DFT results

bare Cu(111), reaction Ru(tmm)(CO)3 → Ru(tmm)(CO)2* + CO* (Ru(tmm)(CO)3 = tricarbonyl(trimethylenemethane)ruthenium) at a full inhibitor layer of butanethiol (bound by BuSH → C4H9S* + ½ H2; 6.1 per nm²), 1.48 nm² cell, gas at 10 Pa by transition-state theory on rev-vdW-DF2//r²SCAN+rVV10 (remark: not checked against measurements; a structure isn't fully relaxed; a surface atom is drawn up, over an unknown barrier; from a constrained structure, not a true saddle; the final products' energy is unknown; the inhibitors move aside, over an unknown barrier; with estimated vibrations) → log10 of the net rate per site in s⁻¹, ignoring competing reactions (150 °C) -47.7, log10 of the net rate per site in s⁻¹, ignoring competing reactions (250 °C) -38.8, log10 of the net rate per site in s⁻¹, ignoring competing reactions (350 °C) -32.7
amorphous HfO2 with 6.7 OH per nm², reaction O-H* + MoCl5 → O-MoCl4* + HCl at a full inhibitor layer of acetylacetone (enol) (bound by Hacac + OH* → C5H7O2* + H2O; 3.3 per nm²), 1.19 nm² cell, gas at 10 Pa by transition-state theory on HSE06-D3(BJ)//r²SCAN+rVV10 (remark: not checked against measurements; a product has no bond to the surface, and might desorb; a surface atom is drawn up, over an unknown barrier; an electron may have moved between the precursor and the surface; from a constrained structure, not a true saddle; its electronic state is in doubt; one patch of a glass that a learned potential made; the adsorbed precursor is ionized, so this holds only at about one per cell; with estimated vibrations) → log10 of the net rate per site in s⁻¹, ignoring competing reactions (250 °C) -1.6, log10 of the net rate per site in s⁻¹, ignoring competing reactions (400 °C) -1.7, log10 of the net rate per site in s⁻¹, ignoring competing reactions (550 °C) -1.7
pristine W(110), reaction Hf(NMe2)4 → C8H23HfN4* + H* (by C-H scission; Hf(NMe2)4 = tetrakis(dimethylamido)hafnium) at a full inhibitor layer of (3-aminopropyl)triethoxysilane (bound by APTES → SiC7H18NO2* + C2H5O*; 1.3 per nm²), 1.48 nm² supercell, gas pressure 10 Pa by transition-state theory on r²SCAN+rVV10 (remark: not checked against measurements; a product has no bond to the surface, and might desorb; assumes that the H is carried off; the reference layer relaxed to a lower form; with estimated vibrations) → log10 of the net rate per site in s⁻¹, ignoring competing reactions (150 °C) -17.3, log10 of the net rate per site in s⁻¹, ignoring competing reactions (250 °C) -15.3, log10 of the net rate per site in s⁻¹, ignoring competing reactions (350 °C) -13.9
pristine Ru(0001), reaction [C6H5O3P]H* + Ru(EtCp)2 → [C6H5O3P]Ru(EtCp)* + EtCpH (Ru(EtCp)2 = bis(ethylcyclopentadienyl)ruthenium) at a full inhibitor layer of phenylphosphonic acid (bound by PhPO3H2 → PC6H6O3* + ½ H2; 1.9 per nm²), 1.57 nm² supercell, gas pressure 10 Pa by transition-state theory on rev-vdW-DF2//r²SCAN+rVV10 (remark: not checked against measurements; from a constrained structure, not a true saddle; the product can fall back, so it assumes a further step that takes 1 s; with estimated vibrations) → log10 of the net rate per site in s⁻¹, ignoring competing reactions (150 °C) -7.4, log10 of the net rate per site in s⁻¹, ignoring competing reactions (250 °C) -8.7, log10 of the net rate per site in s⁻¹, ignoring competing reactions (350 °C) -7.2
methylated amorphous SiO2 with 2.8 × 10¹⁴ Si-CH3/cm² and 1.4 × 10¹⁴ OH/cm² (SiOCH model), reaction Ru(PhEt)(Et-chd) → Ru(PhEt)* + Et-chd (Ru(PhEt)(Et-chd) = (1-ethyl-1,4-cyclohexadiene)(ethylbenzene)ruthenium) at a full inhibitor layer of bis(dimethylamino)dimethylsilane (bound by SiMe2(NMe2)2 + H* → SiC4H12N* + C2H7N; 0.7 per nm²), 1.45 nm² supercell, gas pressure 10 Pa by transition-state theory on HSE06-D3(BJ)//r²SCAN+rVV10 (remark: not checked against measurements; a spectator ligand has slipped on or left its metal; no saddle was found; one patch of a glass that a learned potential made; the products lie above the transition state; the slab may have a lower form; with estimated vibrations) → log10 of the net rate per site in s⁻¹, ignoring competing reactions (150 °C) -33.4, log10 of the net rate per site in s⁻¹, ignoring competing reactions (250 °C) -26.2, log10 of the net rate per site in s⁻¹, ignoring competing reactions (350 °C) -21.3
TiN(111) surface with 1 ML of NH at the lattice positions of the next N layer, reaction N-H* + MoOCl4 → N-MoCl4(OH)*, 0.93 nm² supercell, gas pressure 10 Pa by transition-state theory on optB88-vdW//r²SCAN+rVV10 (remark: r2SCAN+rVV10 missed its lab check on sticking probabilities; crowded by its periodic images; the adsorbed molecule is an ion; the product can fall back, so it assumes a further step that takes 1 s) → log10 of the net rate per site in s⁻¹, ignoring competing reactions (150 °C) -17.6, log10 of the net rate per site in s⁻¹, ignoring competing reactions (250 °C) -14.3, log10 of the net rate per site in s⁻¹, ignoring competing reactions (350 °C) -12.1, log10 of the net rate per site in s⁻¹, ignoring competing reactions (450 °C) -10.5
(0001)-oriented β-Si3N4 surface exposing 6.0 Si-H sites/nm² and 6.0 NH sites/nm², reaction N-H* + Hf(NMe2)4 → N-Hf(NMe2)3* + HNMe2 (Hf(NMe2)4 = tetrakis(dimethylamido)hafnium), 1.50 nm² supercell, gas pressure 10 Pa by transition-state theory on r²SCAN+rVV10 (remark: this method missed its lab check on sticking probabilities) → log10 of the net rate per site in s⁻¹, ignoring competing reactions (150 °C) -10.7, log10 of the net rate per site in s⁻¹, ignoring competing reactions (250 °C) -10.0, log10 of the net rate per site in s⁻¹, ignoring competing reactions (350 °C) -9.5, log10 of the net rate per site in s⁻¹, ignoring competing reactions (450 °C) -9.1
pristine cubic TaN(100), distorted, reaction [C4H9O3P]H* + HfCl4 → [C4H9O3P]HfCl3* + HCl at a full inhibitor layer of butylphosphonic acid (bound by BuPO3H2 → PC4H10O3* + ½ H2; 5.2 per nm²), less one molecule per cell,, 1.54 nm² supercell, gas pressure 10 Pa by transition-state theory on optB88-vdW//r²SCAN+rVV10 (remark: not checked against measurements; from a constrained structure, not a true saddle; its electronic state is in doubt; the ideal slab's distortion is peculiar to this cell; the reference layer relaxed to a lower form; with estimated vibrations) → log10 of the net rate per site in s⁻¹, ignoring competing reactions (150 °C) -17.1, log10 of the net rate per site in s⁻¹, ignoring competing reactions (250 °C) -14.0, log10 of the net rate per site in s⁻¹, ignoring competing reactions (350 °C) -11.9